Task: estimate the PBE0-D3(BJ)/SMD//B3LYP-D4 result for aqueous-phase Ge–O bond scission by F⁻ in the Ge(OH)F2-OSiH3 model cluster for the oxide of SiGe (3 additional explicit water molecules, 1 M etchant, associative mechanism) (remark: this method missed its lab check; in ωB97M-V/SMD it lies below a neighboring minimum, so is no barrier from that side).
Answer: ΔG‡(TS2, H transfer) measured from the separated reactants at 25 °C -11.8 kJ/mol and G_rel of the 4th TS (H transfer, 25 °C, zero at separated reactants) -2.6 kJ/mol

Q: What does r²SCAN-D4/SMD//B3LYP-D4 give for the aqueous-phase HF2⁻ + Ge(OGeH3)3-GeH3 step cleaving the Ge-Ge bond (cluster representation of germanium with native oxide) (3 additional explicit water molecules, 1 M etchant, associative mechanism) (remark: this method missed its lab check; no saddle was found, so a constrained structure stands in for it)?
A: The Gibbs free energy ΔG at 25 °C of the second transition state, in which the Ge–Ge bond breaks, referenced to infinitely separated reactants is 139.3 kJ/mol.

Task: estimate the ωB97M-V/SMD//B3LYP-D4 result for the breaking of the boron–oxygen bond of B(OH)2–OSi(OH)3, a molecular model of borosilicate glass, by H3PO4 together with the H3O⁺ ion in water (explicit solvation by 3 extra waters, 1 molar etchant in preassociated form, associative channel) (remark: this method missed its lab check; in ωB97M-V/SMD it lies below a neighboring minimum, so is no barrier from that side).
Answer: ΔG‡(TS2, H transfer) measured from the separated reactants at 25 °C 61.0 kJ/mol and free energy of the third transition state (B-O bond breaking) with respect to the isolated reactants at 25 °C 59.9 kJ/mol

Task: estimate the ωB97M-V/C-PCM//B3LYP-D4 result for the aqueous cleavage of the Si-N bond of Si(NH2)2(OH)-NHSiH3 (a cluster model of silicon nitride) by HF with acetic acid (3 further explicit waters, etchant at 1 mol/L, its parts already together, associative path) (remark: this method missed its lab check; in ωB97M-V/SMD it lies below a neighboring minimum, so is no barrier from that side).
Answer: ΔG‡(TS2, H transfer) measured from the separated reactants at 25 °C -45.1 kJ/mol and G_rel of the 4th TS (H transfer, 25 °C, zero at separated reactants) -58.3 kJ/mol

Task: estimate the ωB97M-V/C-PCM//B3LYP-D4 result for the aqueous cleavage of the Si-O bond of SiF3-OAl(OH)3⁻ (a cluster model of a silicate of Al) by H3PO4 (3 further explicit waters, etchant at 1 mol/L, associative path) (remark: this method missed its lab check; in ωB97M-V/SMD it lies below a neighboring minimum, so is no barrier from that side; includes the metal's uptake of water; the metal may hold too few waters; forms with a further bridge, which can be much lower, were left out).
Answer: ΔG‡(TS2, H transfer) measured from the separated reactants at 25 °C 3.0 kJ/mol

Q: What does ωB97M-V/C-PCM//B3LYP-D4 give for the aqueous cleavage of the Si-Si bond of SiH2(NH2)-SiH3 (a cluster model of silicon-rich nitride) by HF (3 further explicit waters, etchant at 1 mol/L, associative path) (remark: this method missed its lab check; in ωB97M-V/SMD it lies below a neighboring minimum, so is no barrier from that side; a structure keeps a stray imaginary mode)?
A: The Gibbs free energy change ΔG on going from the separated reactants to the second TS (Si–O bond formation) at 25 °C is 3.4 kJ/mol.

Q: What does PBE0-D3(BJ)/SMD//B3LYP-D4 give for the cleavage by aqueous NH3 of the Ti–N bond in a Ti(OH)3-NHTi(OH)3 cluster modeling the oxidized surface of titanium nitride (3 additional explicit waters, etchant concentration 1 mol/L, via initial coordination of the entering group to the metal) (remark: this method missed its lab check; no saddle was found, so a constrained structure stands in for it; includes the metal's uptake of water; the metal may hold too few waters; forms with a further bridge, which can be much lower, were left out)?
A: The ΔG_TS2 relative to the free reactants (Ti-N breaking, T = 25 °C) is -9.1 kJ/mol.

Q: What does PBE0-D3(BJ)/SMD//B3LYP-D4 give for OH⁻-mediated Al–P bond scission in the AlP model cluster Al(OH)2(H2O)-PH2 in water (3 extra explicit H2O, [etchant] = 1 M, hydrolysis pathway) (remark: this method missed its lab check; in ωB97M-V/SMD it lies below a neighboring minimum, so is no barrier from that side; includes the metal's uptake of water; the metal may hold too few waters)?
A: The ΔG‡(TS2, H transfer) measured from the separated reactants at 25 °C is -62.7 kJ/mol.

Q: What does ωB97M-V/SMD//B3LYP-D4 give for the aqueous oxidation of the Si-P bond of SiH2(OH)-PH2 (a cluster model of phosphorus-doped silicon) by H2SO5 (multi-step oxidation pathway, 3 extra explicit waters, 1 mol L⁻¹ pre-associated etchant) (remark: this method missed its lab check; in ωB97M-V/SMD it lies below a neighboring minimum, so is no barrier from that side)?
A: The free energy of the second transition state (2 hydrogen transfers) with respect to the isolated reactants at 25 °C is -317.4 kJ/mol and the G(TS4) − G(separated reactants) for Si-P cleavage at 25 °C is -345.3 kJ/mol.

Task: estimate the ωB97M-V/SMD//B3LYP-D4 result for the reaction Si(OH)3-Si(SiH3)3 + F⁻ (Si-Si cleavage, aqueous, Si cluster model) (3 additional explicit water molecules, 1 M etchant, associative mechanism) (remark: this method missed its lab check; the vibrations don't confirm a saddle).
Answer: Gibbs free energy ΔG at 25 °C of the second transition state, in which the Si–Si bond breaks, referenced to infinitely separated reactants 25.8 kJ/mol

Task: estimate the r²SCAN-D4/SMD//B3LYP-D4 result for Si-N bond breaking in silicon nitride (modeled by the cluster Si(NH2)2(OH)-N(SiH3)2) by an aqueous etchant of HF plus HCl (explicit solvation by 3 extra waters, 1 molar etchant in preassociated form, associative channel) (remark: this method missed its lab check; in ωB97M-V/SMD it lies below a neighboring minimum, so is no barrier from that side).
Answer: ΔG‡(TS2, H transfer) measured from the separated reactants at 25 °C -50.6 kJ/mol and G_rel of the 4th TS (H transfer, 25 °C, zero at separated reactants) -79.7 kJ/mol

Task: estimate the PBE0-D3(BJ)/SMD//B3LYP-D4 result for the aqueous cleavage of the Si-O bond of Si(OH)3-OC2H5 (a cluster model of deposited SiO2) by HF (3 further explicit waters, etchant at 1 mol/L, associative path) (remark: this method missed its lab check; in ωB97M-V/SMD it lies below a neighboring minimum, so is no barrier from that side).
Answer: free energy of the second transition state (2 hydrogen transfers) with respect to the isolated reactants at 25 °C 45.4 kJ/mol

Q: What does LC-ωPBE-D3(BJ)/SMD//B3LYP-D4 give for the aqueous oxidation of the Ga-N bond of GaCl2(H2O)-NH2 (a cluster model of GaN) by Br2 (3 further explicit waters, etchant at 1 mol/L, multistep oxidation) (remark: this method missed its lab check; the vibrations don't confirm a saddle; includes the metal's uptake of water; the metal may hold too few waters)?
A: The Gibbs free energy ΔG at 25 °C of the second transition state, in which the Br–Br bond breaks, referenced to infinitely separated reactants is 54.0 kJ/mol and the G(TS4) − G(separated reactants) for Ga-N cleavage at 25 °C is 43.6 kJ/mol.

Q: What does ωB97M-V/C-PCM//B3LYP-D4 give for the aqueous reaction of H3PO4 with the In-silicate model cluster [In(OH)3-OSi(OH)3]⁻ to break the In-O bond (3 additional explicit waters, etchant concentration 1 mol/L, via initial coordination of the entering group to the metal) (remark: this method missed its lab check; in ωB97M-V/SMD it lies below a neighboring minimum, so is no barrier from that side; includes the metal's uptake of water; the metal may hold too few waters; forms with a further bridge, which can be much lower, were left out)?
A: The ΔG‡(TS2, H transfer) measured from the separated reactants at 25 °C is -74.1 kJ/mol.

Task: estimate the ωB97M-V/C-PCM//B3LYP-D4 result for the aqueous cleavage of the Ge-O bond of Ge(OH)3-OGe(OH)3 (a cluster model of GeO2) by HF (2 further explicit waters, etchant at 1 mol/L, associative path) (remark: this method missed its lab check; in ωB97M-V/SMD it lies below a neighboring minimum, so is no barrier from that side).
Answer: ΔG‡(TS2, H transfer) measured from the separated reactants at 25 °C 19.5 kJ/mol